Simulation summary

r2SCAN+U gives perovskite manganese metatitanate(121) a surface energy of 1.21 J/m².
DFT-r2SCAN gives Pt3AuInBi2Te (space group P3m1) an energy of formation of -0.28 eV per atom.